Computed values

At the M06-SX level, Pb6S5Se (C2/m) (+1.6% uniaxial deformation along [100]) shows a calculated band gap of 0.8 eV.
At the vdW-DF-cx level, SrMgSi (strontium magnesium silicide) (Pnma) shows a calculated band gap of 0.0 eV.